Q: What does r2SCAN+SOC give for a neutral Mg vacancy (site 1 of 3) in CsMg3CdAs3 (Pmm2) (32-atom cell, from the pure elements) (remark: doubtful: it includes the strain energy of another functional's geometry)?
A: The ΔEf is 3.22 eV.

Q: What does AM05 give for the (010) surface of Mg2AgInS4 (Cm) (10.1 Å film)?
A: The computed VBM–CBM gap is 1.35 eV.

Q: What does HSE06 give for a neutral nitrogen antisite on the gallium site (site 1 of 3) in Ga3SiCN3 (Pm) (simulation box of 32 atoms)?
A: The average outward relaxation of the first-neighbor shell around the defect is -0.046 Å and the largest host-atom relaxation distance is 0.380 Å.

Q: What does HSEsol give for a neutral vanadium antisite on the aluminum site in V2AlN (R-3m) (simulation box of 28 atoms)?
A: The N(E) within ~0.4 eV of EF is 0.590 states/eV per atom.

Q: What does HSE06 give for Sc substituting for Y in Y2Si2O7 (P21/m) (1 in 8)?
A: The substitution energy is 0.82 eV.

Task: estimate the PBEsol result for oxygen on the nitrogen site (next to 6 Ti) in Ti5Hf2C2N5 (P-1) (site fraction 1/10).
Answer: substitution energy -1.60 eV

Task: estimate the WC result for Mg2Zn3S3Te2 (R3m) (remark: doubtful: it includes the strain energy of another functional's geometry).
Answer: ΔEf -0.81 eV atom⁻¹

Q: What does PBEsol+DMFT give for sulfur on the fluorine site (site 1 of 3) in SrMnF5 (C2/c) (site fraction 1/20) (remark: not the ground state)?
A: The maximum PM-phase persistent d-shell moment is 3.922 μB and the max. instantaneous d moment is 3.969 μB.

Task: estimate the r2SCAN result for Hf2ZrNi4Si4 (Immm).
Answer: ΔEf -0.90 eV atom⁻¹

Task: estimate the HSE06 result for the (100) surface plane of high-pressure uranium(VI) oxide (13.0 Å thick).
Answer: valence band maximum below the vacuum level 7.90 eV

Task: estimate the PBEsol result for calcium on the rubidium site in RbBaBr3 (Pmmn) (site fraction 1/6).
Answer: net spin magnetic moment per cell 1 μB and max. atomic spin moment ms 0.067 μB

Task: estimate the r2SCAN result for copper on the ruthenium site (next to 4 Al, 6 Ru and 4 Ta) in TaRu5Al4 (P4/mmm) (site fraction 1/20).
Answer: N(E) within ~0.4 eV of EF 0.505 states/eV per atom

Q: What does PBEsol give for a neutral silver vacancy defect in Mo7Ag (P4/mmm) (32-atom supercell, Mo-rich conditions)?
A: The ΔEf is 3.34 eV.

Q: What does PBEsol give for Li4IrO4 (I4/m) (remark: not the ground state; doubtful: two programs disagree under PBEsol)?
A: The magnetization M is 0.33 μ_B/atom.

Q: What does LDA give for CuTiGe (Pnma)?
A: The N(E) within ~0.4 eV of EF is 0.646 states/eV per atom.

Q: What does r2SCAN+SOC give for Ru substituting for Hf in rock-salt HfC (Fm-3m) (1 in 16)?
A: The substitution energy is 4.51 eV.

Task: estimate the r2SCAN result for Cd2Hg3SeTe4 (C2).
Answer: mixing enthalpy with respect to I-4 Cd5SeTe4 and I-4 Hg5SeTe4 1.618 meV per atom

Task: estimate the HSE06 result for the (100) surface plane of Mn2AlSi (I4/mmm) (5.6 Å thick).
Answer: computed VBM–CBM gap 0.00 eV

Q: What does LDA give for the (11-20) surface plane of LaYBi2 (R-3m) (9.1 Å thick) (remark: doubtful: it includes the strain energy of another functional's geometry)?
A: The surface energy is 1.04 J m-2.

Task: estimate the PET-OMAD-S (machine-learned potential) result for Au2AgIn2Sn (P-4m2).
Answer: cell volume per atom 22.6 Å³/atom

Q: What does PET-MAD-S 1.6 (machine-learned potential) give for Zr5Cu2Al (I4/mmm)?
A: The c44 is 56.88 GPa, the Poisson's ratio νH in the Hill approximation is 0.348, the polycrystalline longitudinal sound velocity is 4.773 km s⁻¹, the polycrystalline shear wave velocity is 2.304 km s⁻¹ and the θD^el is 289.0 K.

Q: What does HSE06 give for the (100) surface plane of ordered In0.5Al0.5Se (I4/mcm) (12.2 Å thick) (remark: doubtful: it includes the strain energy of another functional's geometry)?
A: The surface energy is 0.10 J m-2.

Task: estimate the PBEsol result for Ti6ZnSn (Pm-3).
Answer: N(E) within ~0.4 eV of EF 1.308 states/eV per atom

Q: What does r2SCAN give for CdZn3S2Te2 (Pm)?
A: The a is 7.180 Å, the b-axis length is 4.157 Å and the c is 7.225 Å.

Q: What does vdW-DF-cx give for V2Mo2S4TeSe3 (Pm) (remark: doubtful: it includes the strain energy of another functional's geometry)?
A: The mixing enthalpy with respect to R3m VMoS2Te2 and R3m VMoS2Se2 is 3.034 meV per atom.

Q: What does PBEsol give for NpAl2 (Fd-3m)?
A: The N(E) within ~0.4 eV of EF is 1.915 states/eV per atom, the degree of spin polarisation around EF is 69.17 % and the max. atomic spin moment ms is 3.677 μB.
In experiments on NpAl2 (Fd-3m), the ordered moment is 1.5 μB (cubic Laves phase (MgCu2 type), for Np, neutron diffraction or Mössbauer).

Task: estimate the r2SCAN result for a film, in (10-10) orientation, of Ti6Bi2P (about 12 Å thick, orientation given in the ordered crystal's axes, with tantalum in place of the outermost titanium).
Answer: work function 4.07 eV

Q: What does HISS give for a neutral nitrogen interstitial defect in ordered Mn5Ge1.5Si1.5 (P-62m) (simulation box of 32 atoms)?
A: The N(E) within ~0.4 eV of EF is 0.329 states/eV per atom, the degree of spin polarisation around EF is -30.74 %, the net spin magnetic moment per cell is 65.55 μB and the max. atomic spin moment ms is 3.839 μB.

Q: What does r2SCAN+D4 give for the (001) surface plane of ordered Ga0.5Al0.5P (P2_1/m) (12.9 Å thick)?
A: The valence band maximum below the vacuum level is 5.21 eV.

Q: What does r2SCAN+D3(BJ) give for antimony on the sulfur site (next to 2 Ta and 1 Zr) in TaZrS4 (P2/m) (site fraction 1/16) (remark: doubtful: the average over energy may be far from the value at the Fermi level itself, and can even change the other way)?
A: The N(E) within ~0.4 eV of EF is 0.321 states/eV per atom.

Q: What does BEEF-vdW give for Pt2AuSn4 (R-3m)?
A: The N(E) within ~0.2 eV of EF is 0.337 states/eV per atom.

Task: estimate the PBEsol result for a neutral molybdenum antisite on the titanium site in TiMoSn (I4/mmm) (relative to the pure elements, supercell of 30 atoms).
Answer: ΔEf 0.84 eV